Calculations on Ru₂NpSi₂ [I4/mmm] with DFT (r2SCAN) yield an absorption of a small sphere in water (400 to 700 nm) of 16 μm²/μm³ and an absorption of a small sphere in water (700 to 1350 nm) of 6.9 μm²/μm³. With r2SCAN+rVV10, we obtain for BiLa₄Sb₂Se [P2/m] an absorption of a small sphere in water (400 to 700 nm) of 11 μm²/μm³ and an absorption of a small sphere in water (700 to 1350 nm) of 3.4 μm²/μm³. With DFT (r2SCAN), we obtain for Au₅CuSc₆ [Cmmm] an absorption of a small sphere in water (400 to 700 nm) of 26 μm²/μm³ and an absorption of a small sphere in water (700 to 1350 nm) of 9.0 μm²/μm³. Calculations on AgCuRhMg [F-43m] with DFT (r2SCAN) yield an absorption of a small sphere in water (400 to 700 nm) of 20 μm²/μm³ and an absorption of a small sphere in water (700 to 1350 nm) of 5.4 μm²/μm³. Calculations on Ti₃RhSe₆ [R-3] with DFT (r2SCAN) yield an absorption of a small sphere in water (400 to 700 nm) of 17 μm²/μm³ and an absorption of a small sphere in water (700 to 1350 nm) of 8.2 μm²/μm³. With DFT (r2SCAN), we obtain for La2Pd4Al3Ge [P-4m2] an absorption of a small sphere in water (400 to 700 nm) of 29 μm²/μm³ and an absorption of a small sphere in water (700 to 1350 nm) of 5.1 μm²/μm³. With DFT (r2SCAN), we obtain for ZnCoY₂C [P4/mmm] an absorption of a small sphere in water (400 to 700 nm) of 16 μm²/μm³ and an absorption of a small sphere in water (700 to 1350 nm) of 7.5 μm²/μm³. Calculations on Ru₅Ta₃ [Pbam] with DFT (r2SCAN) yield an absorption of a small sphere in water (400 to 700 nm) of 6.3 μm²/μm³ and an absorption of a small sphere in water (700 to 1350 nm) of 3.8 μm²/μm³. Calculations on Sn₂AgRhLa [P4/nmm] with DFT (r2SCAN) yield an absorption of a small sphere in water (400 to 700 nm) of 22 μm²/μm³ and an absorption of a small sphere in water (700 to 1350 nm) of 7.8 μm²/μm³. With DFT (r2SCAN), we obtain for Cu₃AgSe₂ [C2/m] an absorption of a small sphere in water (400 to 700 nm) of 13 μm²/μm³ and an absorption of a small sphere in water (700 to 1350 nm) of 2.9 μm²/μm³. With DFT (r2SCAN), we obtain for SnFe₄V [F-43m] an absorption of a small sphere in water (400 to 700 nm) of 13 μm²/μm³ and an absorption of a small sphere in water (700 to 1350 nm) of 3.0 μm²/μm³. Calculations on Al₂CuTa₃C [Fd-3m] with DFT (r2SCAN) yield an absorption of a small sphere in water (400 to 700 nm) of 14 μm²/μm³ and an absorption of a small sphere in water (700 to 1350 nm) of 4.1 μm²/μm³. With DFT (r2SCAN), we obtain for PdMnGe [P-62m] an absorption of a small sphere in water (400 to 700 nm) of 16 μm²/μm³ and an absorption of a small sphere in water (700 to 1350 nm) of 5.6 μm²/μm³. Calculations on ZrHfB₃ [Cmcm] with DFT (r2SCAN) yield an absorption of a small sphere in water (400 to 700 nm) of 13 μm²/μm³ and an absorption of a small sphere in water (700 to 1350 nm) of 5.9 μm²/μm³. Calculations on InIrHo₄ [F-43m] with DFT (r2SCAN) yield an absorption of a small sphere in water (400 to 700 nm) of 15 μm²/μm³ and an absorption of a small sphere in water (700 to 1350 nm) of 5.6 μm²/μm³. With DFT (r2SCAN), we obtain for Sn₂Ga₅In₄ [P2/m] an absorption of a small sphere in water (400 to 700 nm) of 5.7 μm²/μm³ and an absorption of a small sphere in water (700 to 1350 nm) of 1.3 μm²/μm³.